Calculated properties

A substitutional cobalt atom (site 1 of 3) in open-framework Si (Si24) (1/60 substitution) was studied in r2SCAN, where its energy of substitution equals 2.16 eV. Within HSE06, a tin atom occupying a bismuth lattice site (6-fold site) in pilsenite (Bi4Te3) (1/16 substitution) is found to have an energy of substitution of -0.05 eV. Within HSE06, a zirconium atom occupying an yttrium lattice site in LaYRu2Si2 (P4mm, No. 99) (1/4 substitution) (remark: doubtful: it includes the strain energy of another functional's geometry) is found to have an energy of substitution of 0.42 eV. Within PET-OMat-S (machine-learned potential), Pt substituting for Ni in Sc4Ni2ZnGa (R-3m) (1 in 8) is found to have an energy of substitution of -1.62 eV. Within r²SCAN+D3(BJ)-ATM, a silicon atom occupying a phosphorus lattice site in Cu3PSe4 (I-42m, No. 121) (1/4 substitution) is found to have an energy of substitution of -1.32 eV. Within r2SCAN, Mn substituting for Hf (13-fold site) in Hf5Te4 (I4/m) (1 in 15) is found to have an energy of substitution of 1.01 eV. Within AM05, an arsenic atom occupying a phosphorus lattice site (3-fold site) in VNiP (P-62m, No. 189) (1/9 substitution) (remark: doubtful: it includes the strain energy of another functional's geometry) is found to have an energy of substitution of 1.23 eV. Within PBEsol, a silver atom occupying a platinum lattice site (site 2 of 3) in monoclinic Pt3Si (1/24 substitution) is found to have an energy of substitution of 0.94 eV. Within PBEsol, a manganese atom occupying a ruthenium lattice site (8-fold site) in Y3Ru3Zn8 (C2/m, No. 12) (1/6 substitution) is found to have an energy of substitution of 0.03 eV. A zinc atom occupying a gallium lattice site in YAu2Ga2 (I4/mmm, No. 139) (1/10 substitution) was studied in mBEEF (remark: doubtful: it includes the strain energy of another functional's geometry), where its energy of substitution equals 0.30 eV. A silicon atom occupying a copper lattice site in auricupride (AuCu3) (1/24 substitution) was studied in HSE06, where its energy of substitution equals 0.23 eV. Within PBEsol, a tin atom occupying an aluminum lattice site (site 3 of 3) in Al6As5Sb (P-4m2, No. 115) (1/12 substitution) is found to have an energy of substitution of 1.32 eV.